DFT results

N at the bcc Mo Σ5 (310)[001] symmetric tilt GB, solute coverage of one atom per 0.78 nm² | r²SCAN (remark: only its sign was checked against measurements) | effect of solute on work of separation, per solute atom, Rice-Wang (positive = cohesion-enhancing, negative = embrittling), ground-state solute site on either fracture surface -0.95 eV | change in ideal work of separation per area, solute in its most stable free-surface site on either side -0.19 J m⁻²